First-principles data

ferroelectric CsH$_{2}$PO$_{4}$; hybrid DFT (HSE06); calculated band gap: 7.1 eV
FrK2CoO2 in I4/mmm; hybrid DFT (HSE06); calculated band gap: 2.5 eV
K$_{2}$IrCuH$_{6}$ in P$\bar{3}$m1; hybrid DFT (HSE06); calculated band gap: 3.1 eV
C$_{21}$H$_{12}$OS$_{2}$ in P2/c; hybrid DFT (HSE06); calculated band gap: 1.4 eV